{"compound": "Hf2Ta3O10", "space_group": "C2/m, #12", "system": "fixed Hf2Zr3O10 cell", "method": "LAK", "remark": "doubtful", "average DOS within approximately ±0.4 eV of the Fermi level [states/eV per atom]": 0.526}
{"compound": "HfNbP2", "space_group": "P-3m1, #164", "system": "ordered, space group P-3m1, 25% unlike pairs", "method": "DFT-r2SCAN", "average DOS within approximately ±0.4 eV of the Fermi level [states/eV per atom]": 0.440}
{"compound": "Ba3TaTi2O9", "space_group": "P4/mmm", "system": "+2% biaxial strain in the (001) plane, other dimensions held", "method": "DFT-PBEsol", "average DOS within approximately ±0.4 eV of the Fermi level [states/eV per atom]": 0.194, "energy difference ΔE with respect to the unstrained lattice [meV/atom]": 12.85, "average in-plane stress (σ_xx + σ_yy)/2 (tensile > 0) [GPa]": 7.923}
{"compound": "Ti3Nb2Al3", "space_group": "P6_3/mcm, #193", "system": "(10-10) in-plane biaxial strain of +1.5%", "method": "vdW-DF-C09", "average DOS within approximately ±0.4 eV of the Fermi level [states/eV per atom]": 0.876}